r²SCAN gives Mg₂MnN₃ (Cmc2₁) an elastic constant (C11) of 250 GPa, an elastic constant (C12) of 107 GPa, an elastic constant (C13) of 114 GPa, an elastic constant (C22) of 244 GPa, an elastic constant (C23) of 130 GPa and an elastic constant (C33) of 100 GPa.
r2SCAN+rVV10 gives GaS (R3m) an elastic constant (C11) of 125 GPa, an elastic constant (C12) of 32.9 GPa, an elastic constant (C13) of 10.5 GPa, an elastic constant (C33) of 34.4 GPa, an elastic constant (C44) of 10.9 GPa and an elastic constant (C14) of 2.9 GPa.
r²SCAN predicts that Ca₃Pt₂Ga₂ (Pbcm) has an elastic constant (C44) of 40.2 GPa, an elastic constant (C55) of 42.9 GPa and an elastic constant (C66) of 25.7 GPa.
r²SCAN predicts that Ba₃CaLa₂Cu₆O₁₃ (Cm) has an elastic constant (C11) of 220 GPa, an elastic constant (C12) of 93.9 GPa, an elastic constant (C13) of 53.8 GPa, an elastic constant (C22) of 215 GPa, an elastic constant (C23) of 56.1 GPa and an elastic constant (C33) of 132 GPa.